Ni on Al's site in CuAu-ordered GaAlAs2 (P-4m2) (an ordered alloy) was studied in DD-RSH-CAM (remark: this method missed its lab check), where its highest stable charge state equals 0.00 e and its lowest stable net charge equals -1 e.

The Ni$_\text{i}$ defect in cristobalite-like germanium diselenide (No. 122) (under the most favourable growth conditions for the dopant, Δμ_Ni = -0.45 eV relative to the elemental phase) was studied in r²SCAN+rVV10 with HSE06 band edges (remark: a lower state may be missing; not checked against measurements), where its formation energy at the VBM for charge state +2 equals -0.49 eV, its formation energy at the VBM for charge state +1 equals -0.27 eV, its formation energy at the VBM for charge state 0 equals 1.08 eV, its formation energy at the VBM for charge state -1 equals 3.22 eV and its formation energy ΔE$_f$ with the Fermi level at the center of the bandgap equals 0.92 eV.

Within rev-vdW-DF2, MoCpN(CO) adsorbed on Mo(110) precovered with 10.7 O per nm² (slab area 1.12 × 10⁻¹⁴ cm² per cell) (remark: this method missed its lab check on clean surfaces; the layer rearranges into a higher form than its reference, and a lower one may exist; the layer has a lower arrangement that the search missed) is found to have a formation energy relative to Mo(s), CH$_4$(g), H$_2$O(g), NH$_3$(g) and H$_2$(g) of 4.77 eV and an adsorption energy difference from the bare surface (positive if weaker) of 1.35 eV.

Ru(CH2CHCHCH2)(CO)3 adsorbed on Ru(0001) precovered with 7.5 CO per nm² (1.59 nm² cell) was studied in rev-vdW-DF2, where its Bader net charge Q$_{ads}$ equals -1.01 e, its ΔΦ (after minus before adsorption) equals -0.61 eV and its highest harmonic vibrational frequency of the adsorbate equals 3149 cm^-1.

Zn2SnO4 (P4122) with Ga on 12.5% of the Zn sites (3.1×10²¹ cm⁻³) (periodic array of neutral dopants, site beside 6 O, at the undoped r2SCAN lattice, site symmetry 2, no spin-orbit coupling) was studied in HSE06 on r²SCAN geometries (remark: this method missed its lab check; another form is close in energy, and other methods may prefer it), where its optical m* for n-type carriers equals 0.546 m_0 and its unscreened plasma frequency equals 2.79 eV.

Within r²SCAN ΔSCF on r²SCAN+rVV10 geometries, a C atom (bonded to H, 2 C and Hf) of intact adsorbed HfCp(NMe2)3 on hydroxylated wurtzite ZnO(0001) surface with 5.6 OH per nm² in bridge sites (0.92 nm⁻² coverage) (remark: its lab check passed, but had no case like this; the slab has an unscreened polarization field; partly dissociated, with a bond stretched by over 18%; the slab's own field lowers the top's lines by roughly 0.2 eV against the substrate's; a bond of the surface opens) is found to have an E$_B$(C 1s) (adsorbate-free surface E$_{vac}$ = 0, calibrated to one experimental line) of 286.27 eV.

Within ωB97M-V/C-PCM//B3LYP-D4, aqueous-phase Hf–N bond scission by F⁻ in the model cluster Hf(OH)$_3$-NHHf(OH)$_3$ for the oxidised surface of hafnium nitride (3 extra explicit H2O, [etchant] = 1 M, incoming ligand coordinates to the metal first) (remark: this method missed its lab check; the change with temperature is unreliable; the metal has fewer neighbors than in many solids, so may react far more easily than its film; the metal may hold too few waters; ωB97M-V's barriers on metals are below measured ones; forms with a further bridge, which can be much lower, were left out) is found to have a log10 of the pseudo-first-order Eyring rate constant per bond in s⁻¹ at 80 °C and 1 mol/L etchant of 3.0.

the Si$_3$H$_8$* → SiH$_3$SiH$_2$SiH$_2$* + H* elementary reaction on Si-terminated PtSi ((011) facet, axes b < a < c) with an F precoverage of 5.1 per nm² (slab area 1.58 × 10⁻¹⁴ cm² per cell) was studied in harmonic transition-state theory on rev-vdW-DF2 (remark: this method missed its lab check on clean surfaces' barriers), where its log10 k$_b$ (s⁻¹ per site, unit coverages) at 300 °C equals 9.4.

Cl substituting for Si at the coincidence interface of B20 CoSi(001) with TiN(001) (one solute atom per 0.77 nm², with TiN strained -2.4% and -2.4% to fit a 4:9 surface-cell match at 0° rotation) was studied in DFT-r2SCAN (remark: not checked against measurements; an idealized interface, with no sites tried inside the TiN; r2SCAN probably overstates its magnetism; the host has moments that may be an artifact; the interface was relaxed in a higher electronic state), where its min E$_{seg}$ vs. substitutional solute in bulk CoSi (E$_{seg}$ < 0: segregation favored) equals -3.22 eV.

A Zn atom (bonded to 4 O; 3.54 Å from the defect) at an O vacancy holding one H (charge +1; as H on metal; the missing O was bonded to 3 In and 1 Zn; nearest metals Zn at 1.9 Å, In at 2.1 Å, In at 2.2 Å, In at 2.8 Å and Zn at 3.0 Å) in amorphous oxide with a metal composition of In:Ga:Zn = 5:1:3 was studied in LAK on r²SCAN geometries (remark: such values missed their lab check; a learned potential made the glass), where its ⁶⁷Zn quadrupole coupling constant (C_Q) equals 28.0 MHz.

gaseous Mo((CH3)3CN)2(SiClF2)Cl was studied in ωB97X-D3(BJ), where its permanent dipole moment equals 5.05 D.

An In atom (neighbours O at 2.02, 2.06, 2.10, 2.16 and 2.28 Å; nearest metal Ga at 3.11 Å; 2.38 Å from the defect) at an O vacancy (charge +2; the missing O was bonded to 1 In and 2 Ga; nearest metals In at 2.4 Å, Ga at 2.5 Å, Ga at 2.6 Å, Ga at 2.8 Å and Ga at 3.2 Å) in amorphous indium gallium oxide with an atomic In:Ga ratio of 1:2 was studied in DFT-r2SCAN (remark: such values missed their lab check, which had only other elements; a learned potential made the glass; includes a lasting rearrangement of the glass), where its ¹¹⁵In NMR quadrupolar coupling parameter C_Q equals -296 MHz and its asymmetry parameter η of the electric field gradient tensor equals 0.53.